Computed values

Formula  Case  Functional  Remark  Result
the reaction SiHCl3* → SiHCl2* + Cl* on Ir(111)  -  optB88-vdW//rev-vdW-DF2  not checked against measurements  reaction energy E_rxn, non-interacting separate adsorbates -1.21 eV
methylated amorphous SiO2 (a model of SiOCH), with 2.8 Si-CH3 and 1.4 OH per nm²  reaction Mo(PhEt)2 → Mo(PhEt)* + PhEt (Mo(PhEt)2 = bis(ethylbenzene)molybdenum), 1.45 nm² cell  rev-vdW-DF2//r2SCAN+rVV10  not checked against measurements; one patch of a glass that a learned potential made; the slab may have a lower form  reaction energy from the separated reactants to the adsorbed products 1.61 eV; ΔE, separated reactants → separated products 2.24 eV; product desorption energy 0.63 eV
reaction Rh(Cp)* → Rh* + (Cp)* on Rh(111) precovered with 7.9 CO per nm²  1.01 nm² cell  optB88-vdW//rev-vdW-DF2  this method puts whole depositions too far uphill  reaction energy E_rxn, non-interacting separate adsorbates 0.75 eV
clean Si(001)-2×1  reaction C2H4(g) → C2H4* (addition to dangling bonds; one C atom bonds to each site) at neighbouring atoms of two dimers in one row (bare Si and bare Si), 2.36 nm² cell  HSE06-D3(BJ)//r2SCAN+rVV10  not checked against measurements; a state with two lone dangling bonds may have a lower, spin-polarized form  reaction energy from separated reactants to product -2.23 eV
Cu(111) (clean surface)  reaction RuO4 → RuO3* + O* at a full inhibitor layer of pivalic acid (bound by tBuCOOH → C5H9O2* + ½ H2; 3.4 per nm²), 1.48 nm² cell  rev-vdW-DF2//r2SCAN+rVV10  not checked against measurements; the inhibitors move aside, over an unknown barrier  reaction energy from the separated reactants to the adsorbed products -1.77 eV
Ru(0001) (clean surface)  reaction Ru(cymene)(chd) → C16H21Ru* + H* (by C-H scission; Ru(cymene)(chd) = (1,3-cyclohexadiene)(p-cymene)ruthenium), 1.01 nm² cell  rev-vdW-DF2//r2SCAN+rVV10  not checked against measurements  reaction energy from the separated reactants to the adsorbed products -2.90 eV
Mo(110) (clean surface)  reaction [C4H7O]* + HfCl4 → Cl* + [C4H7O]HfCl3* at a full inhibitor layer of butanal (bound by butanal → C4H7O* + ½ H2; 5.9 per nm²), less one molecule per cell,, 1.54 nm² cell  r2SCAN+rVV10  not checked against measurements; includes a rearrangement of the surface  reaction energy from the separated reactants to the adsorbed products -0.64 eV
reaction Mo((CH3)3CN)2* → Mo((CH3)3CN)* + (CH3)3CN* on Si-terminated tetragonal MoSi2(112)  -  r2SCAN+rVV10//rev-vdW-DF2  this method puts whole depositions too far uphill  reaction energy E_rxn, non-interacting separate adsorbates -0.09 eV
the reaction cyclo[CH(SiI)CHCHCHCH]* → (Cp)* + SiI* on Si-terminated IrSi(011) (axes b < a < c)  -  rev-vdW-DF2  not checked against measurements; an adsorbate has partly split  reaction energy E_rxn, non-interacting separate adsorbates 0.46 eV
dissociation of adsorbed AlClI₂ into AlI₂* and Cl* on Al-terminated θ-CuAl₂(001)  -  r2SCAN+rVV10//rev-vdW-DF2  this method puts whole depositions too far uphill  reaction energy E_rxn, non-interacting separate adsorbates 0.00 eV
bimolecular surface reaction of AlH₃Cl and WCl₄ adsorbates to WHCl₄ and AlH₂Cl adsorbates on the (110) face of tungsten  -  rev-vdW-DF2  this method puts whole depositions too far uphill  reaction energy E_rxn, non-interacting separate adsorbates 0.10 eV
amorphous Al₂O₃ surface bearing 7.2 OH groups per nm²  reaction O-H* + AlMe3 → O-AlMe2* + CH4 (AlMe3 = trimethylaluminium) at a full inhibitor layer of acetic acid (bound by AcOH + OH* → C2H3O2* + H2O; 5.4 per nm²), 1.11 nm² cell  rev-vdW-DF2//r2SCAN+rVV10  not checked against measurements; one patch of a glass that a learned potential made; the reference layer relaxed to a lower form; the slab has a lower form  reaction energy from the separated reactants to the adsorbed products -0.07 eV; ΔE, separated reactants → separated products -1.66 eV
CHCCH* → CHCC* + H* on Co/Si-terminated CoSi₂(110)  -  optB88-vdW//rev-vdW-DF2  not checked against measurements  reaction energy E_rxn, non-interacting separate adsorbates 0.15 eV
bare Ge(100), with buckled dimers (p(2×2))  reaction Hf(NMe2)3* → Hf(NMe2)2* + NMe2* (further dissociation; following Hf(NMe2)4 → Hf(NMe2)3* + NMe2*; the grafted Hf is bonded to three Ge of the surface), 1.28 nm² cell  r2SCAN+rVV10  not checked against measurements  reaction energy, E(products) − E(reactants) 2.01 eV; reaction energy for forming the product at the most favourable site found 1.25 eV
Hf(NH₂)I₄* → Hf(NH)I₄* + H* on Hf/N-terminated HfN(100)  -  optB88-vdW//rev-vdW-DF2  this method puts whole depositions too far uphill; the program warned about an electronic state  reaction energy E_rxn, non-interacting separate adsorbates -0.40 eV
reaction TaCp(CO)4* + H* → Ta(CO)4* + CpH* on Si-terminated TaSi2(10-12)  -  optB88-vdW//rev-vdW-DF2  this method puts whole depositions too far uphill; the surface itself rearranges  reaction energy E_rxn, non-interacting separate adsorbates -0.61 eV